DFT results

crystal; symmetry; functional; remark; result
YScO3; R3c, no. 161; r2SCAN; -; E_form -3.83 eV per atom
ScSi; Pmma; r2SCAN; -; E_form -0.74 eV per atom
ScHf2O6; P-62m; r2SCAN; -; atomic volume 9.7 Å³/atom
Mg8Fe2O11; P-3m1; r2SCAN, by a search for non-collinear orders; -; M_tot (noncollinear) 0.00 μB per formula unit
Mn4N3; P4/mmm, no. 123; r2SCAN; -; magnetic moment 0.08 μB per atom
GeTcO4; I41md; r2SCAN; -; K_0 246 GPa
CaNiPd6(331) surface; Fm-3m, no. 225; r2SCAN; -; surface energy 1.36 J m⁻²
Mn3B; Pnma, no. 62; r2SCAN; -; K_0 104 GPa
LuFe2Zn4; I4/mmm; r2SCAN; the magnetic order is undecided; "maximum local magnetic moment 2.78 μB; magnetization 0.55 T; magnitude of the spin polarisation of the Fermi-level density of states 49 %; energy of the lowest non-ferromagnetic order relative to the ferromagnetic state 0.6 meV per magnetic atom"
MnSe2; Pnnm, no. 58; HSE06; -; calculated energy band gap 0.56 eV
Mg2WSe4; P2_1/m, no. 11; r2SCAN+rVV10; -; magnetic moment 0.00 μB per atom
CaIn3Ge4; I-4m2, no. 119; r2SCAN; -; E_form -0.07 eV per atom